DFT results

Compound  Symmetry  System  Method  Remark  Result
TiSi2O6  C2  -1% biaxial strain in the (100) plane  DFT-PBEsol  -  m_h* (harmonic average over directions) 2.804 m0; energy difference ΔE with respect to the unstrained lattice 0.726 meV/atom; average in-plane normal stress (+ tensile, − compressive) -0.428 GPa
ordered PbHf0.5Ti0.5O3  P4/mmm  -  RPBE  doubtful  m_h* (harmonic average over directions) 1.736 m0
Tl3AsS3  R3m  -2% biaxial strain in the (11-20) plane  DFT (LDA)  -  m_h* (harmonic average over directions) 0.513 m0
ordered Ge0.125Si0.875  Cm  +1.2% isotropic strain within the (001) plane  DFT-PBEsol  doubtful: the gap is so narrow that the bands may be inverted  m_h* (harmonic average over directions) 0.200 m0
ordered PbHgS1.5Se0.5  P3m1  -  DFT-PBEsol  doubtful: the gap is so narrow that the bands may be inverted  m_h* (harmonic average over directions) 0.183 m0
Al4Ga3As7  R3m  +2.25% shear strain between [1-100] and [0001]  DFT (LDA)  -  m_h* (harmonic average over directions) 0.130 m0
ordered Ge0.75Si0.25O2  R-3  under uniaxial strain of +1.6% in the [1-100] direction  mBJ  -  m_h* (harmonic average over directions) 1.505 m0
CuSbSe2O8  Pm  -  DFT-PBEsol  doubtful: the gap is so narrow that the bands may be inverted  m_h* (harmonic average over directions) 0.942 m0
ordered Ba0.5Ca0.5HfO3  P4/mmm  -  rev-vdW-DF2  doubtful  m_h* (harmonic average over directions) 1.266 m0
SrBeS4  P2_1/c  -  DFT-PBE  -  m_h* (harmonic average over directions) 0.859 m0
Pb2ZrSnO6  P4mm  -  mBJ  -  m_h* (harmonic average over directions) 0.762 m0
LuAl3O6  R3  -  DFT-PBEsol  -  m_h* (harmonic average over directions) 2.406 m0
ordered MoS0.5SeTe0.5  Cm  uniaxial strain ∥ [001]: +2.4%, transverse dimensions constant  PBE+D3(BJ)  -  m_h* (harmonic average over directions) 0.964 m0; energy difference ΔE with respect to the unstrained lattice 6.014 meV/atom; uniaxial stress σ (positive in tension) 4.050 GPa
ordered Ge0.1Si0.9  R3m  under uniaxial strain of +2% in the [1-100] direction  DFT-r2SCAN  -  m_h* (harmonic average over directions) 0.204 m0
HfSi5C6  P3m1  -  DFT (LDA)  -  m_h* (harmonic average over directions) 0.456 m0
GaAl4P5  Imm2  +0.5% uniaxial strain along [010]  DFT-r2SCAN  -  m_h* (harmonic average over directions) 0.336 m0